{"formula": "unsupported 6-cation-layer HfO₂ (1̄11) slab cleaved from the monoclinic P21/c phase", "case": "Ca-doped at the slab center, 1 Ca on Hf sites and 1 oxygen vacancy per 44 Å², unpassivated", "xc": "r2SCAN on r2SCAN+rVV10 geometries", "remark": "not checked against measurements", "solution energy (taking up rock-salt CaO and giving off monoclinic HfO2) [eV per Ca]": 1.607, "absolute change in vacuum-level offset upon doping [eV]": 0.15}